DFT results

Formula, Symmetry, Theory, E_form [eV atom⁻¹]
MoTa3W2, Cmm2, HSE06, -0.1